Simulation summary

- Sn2Si5Ge (space group P3m1), Al substituting for Ge, 1 in 4: PBE (remark: doubtful) density of states within about 0.4 eV of the Fermi level 0.104 states/eV per atom